We ran transition-state theory on r2SCAN+rVV10 (no better than guessing on published processes) on the initial uptake of MoO2Cl2 after the inhibitor methanesulfonic acid (100 Pa; a layer with a one-molecule gap in each cell wherever it stays) on uncovered Mo(110) vs. NH₂/NH-terminated amorphous Si₃N₄ (4.3 and 4.3 per nm² respectively) (under 10 Pa of precursor) (remark: this method missed its lab check on sticking probabilities; first steps on ideal surfaces, not a film's selectivity; one patch of a glass that a learned potential made; the limits are for a further step that takes 1 s or no time; the slab has a lower form; this approach missed its lab check on selectivity; uptake on Mo(110) is rough; uptake on Si3N4 may be too high) and found that its lower limit of log10 of the uptake rate on Mo(110) over that on Si3N4 (250 °C) is -1.4, its lower limit of log10 of the uptake rate on Mo(110) over that on Si3N4 (400 °C) is -4.0, its lower limit of log10 of the uptake rate on Mo(110) over that on Si3N4 (550 °C) is -5.7, its upper limit of log10 of the uptake rate on Mo(110) over that on Si3N4 (250 °C) is 9.8, its upper limit of log10 of the uptake rate on Mo(110) over that on Si3N4 (400 °C) is 8.3 and its upper limit of log10 of the uptake rate on Mo(110) over that on Si3N4 (550 °C) is 6.9.